Simulation summary

Compound  Method  Remark  Result
reaction of Al(N(CH3)2)2* with RuCl4* to form Al(N(CH3)2)2Cl* and RuCl3* on Al-terminated RuAl(100)  rev-vdW-DF2  close to its periodic image, so may depend on the cell's size  d_TS(Ru-Cl), breaking bond 2.72 angstrom; length of the forming Al-Cl bond in the transition state 2.89 angstrom; ν_imag of the transition state (magnitude, slab frozen) 91 cm⁻¹; net adsorbate charge at the transition state from Bader analysis -2.69 e; ΔZPE‡ (forward) 0.00 eV
surface step RuCl3(ads) → RuCl2(ads) + Cl(ads) on CsCl-structured RuSi(110) with mixed Ru/Si termination  rev-vdW-DF2  the saddle has no imaginary mode on a rigid slab  d_TS(Ru-Cl), breaking bond 3.47 angstrom; net adsorbate charge at the transition state from Bader analysis -1.53 e; ΔZPE‡ (forward) -0.03 eV